formula; space group; case; functional; remark; result
LaAu3S3; P2/c; -; r²SCAN+rVV10; -; "mass per unit volume 7.79 g/cm³; cohesion energy 4.45 eV atom⁻¹"
RbAg(NO3)F; P-6m2; (0001) surface; r²SCAN; perhaps lowered by a distortion; γ_surf 0.3 J m-2
alpha-gallium(III) oxide; -; -; r²SCAN; -; total magnetic moment per atom 0.0 Bohr magnetons per atom
Fe2Ni2PdAs4; Cm; -; r²SCAN+rVV10; -; computed E_g 0.0 eV
Sr8CoBi3N3; P4/mmm; -; r²SCAN+rVV10; -; "direction-averaged CLTE at 300 K (full QHA with r2SCAN) 14.2 ×10⁻⁶ K⁻¹; r²SCAN fraction of the positive part of CTE(300 K) compensated by modes with γ_i < 0 0.00 %"
In5C3; Pma2; -; r²SCAN; -; total magnetic moment per atom 0.0 Bohr magnetons per atom
Cs3MgInSn3; Pmn21; -; r²SCAN; -; V/N 46 Å³/atom
SnGe; C2/m; (201) surface; r²SCAN; -; γ_surf 0.9 J m-2